Simulation summary

When ZrTiAg [I4mm] (+2% uniaxial strain along [100]) is calculated with HSE06, the lowest ω_opt(Γ) (< 0 if imaginary) is 122.9 1/cm.

We ran PBEsol on magnesium orthosilicate [Cmc21] (+1.2% biaxial strain in the (001) plane) and found that its lowest ω_opt(Γ) (< 0 if imaginary) is 93.72 1/cm, its direction-averaged optical dielectric constant is 3.346 and its orientationally averaged refractive index in the long-wavelength limit is 1.829. As measured, unstrained Mg2SiO4 (forsterite) has a refractive index of 1.67 (at 589 nm, single value for birefringent crystal).

We ran PBEsol on NaAlGeO4 [I-4] and found that its lowest ω_opt(Γ) (< 0 if imaginary) is 125.6 1/cm, its direction-averaged optical dielectric constant is 2.662, its orientationally averaged refractive index in the long-wavelength limit is 1.632 and its birefringence Δn (n_e − n_o) is 0.015.

We ran PET-OMat-S+D3(BJ) (machine-learned potential) on Li2CdGeSe2Te2 [Fmm2] (+2% biaxial strain in the (010) plane, other dimensions held) and found that its lowest ω_opt(Γ) (< 0 if imaginary) is 39.19 1/cm.

We ran MACE-MPA-0 (machine-learned potential) on Co2IrSi3 [P4/mmm] (on the lattice of Ru2IrSi3) and found that its lowest ω_opt(Γ) (< 0 if imaginary) is -86.65 1/cm.

When InAl2As2Sb [P3m1] is calculated with r2SCAN, the lowest ω_opt(Γ) (< 0 if imaginary) is 44.83 1/cm.

We ran HSE06 on InGaBAlP4 [Pm] (-1.2% uniaxial strain along [001]) and found that its lowest ω_opt(Γ) (< 0 if imaginary) is 68.37 1/cm.

When AgAlO2 [I-42d] is calculated with PBEsol, the lowest ω_opt(Γ) (< 0 if imaginary) is 49.34 1/cm.